Computed values

PET-OMAD-S+D3(BJ) (machine-learned potential) gives MgZn₅Al₄N₈ (space group #5) (remark: doubtful: the cell and its end members may not have kept one structure) an energy of mixing from Mg3Al2N4 and Zn3Al2N4 in the C2/c structure of 9.459 meV/atom.